Ca4Zn3Si (calcium zinc silicide) in Pmm2, No. 25
functional: DFT (PBEsol)
shear modulus: 23 GPa
Young's modulus: 57 GPa

ZrAl2Si in I-4m2
functional: r2SCAN meta-GGA
shear modulus: 91 GPa
Young's modulus: 216 GPa

Hg8Cd7NbTe8Se8 in P1, No. 1
functional: r2SCAN+rVV10
shear modulus: 11 GPa
Young's modulus: 31 GPa

Sr3MoN4 in C2/c
functional: r2SCAN meta-GGA
shear modulus: 30 GPa
Young's modulus: 79 GPa

CsIr2O6 in Fd-3m
functional: r2SCAN meta-GGA
shear modulus: 82 GPa
Young's modulus: 205 GPa

Fe2P-type Pt2Ge
functional: r2SCAN meta-GGA
shear modulus: 34 GPa
Young's modulus: 95 GPa

PtCdSi (platinum cadmium silicide) in Pnma, No. 62
functional: r2SCAN meta-GGA
shear modulus: 40 GPa
Young's modulus: 110 GPa

LiGeAsTe in Pca21, No. 29
functional: r2SCAN meta-GGA
shear modulus: 13 GPa
Young's modulus: 35 GPa

α-NbPt3
functional: r2SCAN+rVV10
shear modulus: 96 GPa
Young's modulus: 258 GPa

AgBi2S3Cl in P21/m, No. 11
functional: r2SCAN+rVV10
shear modulus: 21 GPa
Young's modulus: 55 GPa

NiSiO3 in C2/c
functional: r2SCAN meta-GGA
shear modulus: 60 GPa
Young's modulus: 155 GPa

RuNbO4 in I41md
functional: r2SCAN meta-GGA
shear modulus: 100 GPa
Young's modulus: 265 GPa

K2Cu2Te5 in Cmcm
functional: r2SCAN+rVV10
shear modulus: 17 GPa
Young's modulus: 42 GPa

intermetallic Pd4Cu5Al in P-1, No. 2
functional: r2SCAN meta-GGA
shear modulus: 55 GPa
Young's modulus: 148 GPa

intermetallic Ti2Au in I4/mmm, No. 139
functional: r2SCAN meta-GGA
shear modulus: 59 GPa
Young's modulus: 157 GPa

Na3Ag3W2O6F6 in R-3, No. 148
functional: r2SCAN+rVV10
shear modulus: 15 GPa
Young's modulus: 41 GPa